DFT-PBEsol run on In6N4PAs in P3m1, -1% (0001) biaxial strain (remark: doubtful) finished: E_strain = 2.147 meV per atom
PBEsol+D3(BJ) run on HP1-SiS2, shear strain of +2.4% between the [010] and [100] directions finished: calculated band gap = 3.11 eV
DFT (LDA) run on WNi8 in I4/mmm finished: volume per atom = 10.6 Å³/atom
PET-OMat-S (machine-learned potential) run on AgLiWO4 in I-4, in the unit cell of NaLiWO4 finished: incompressibility = 32 GPa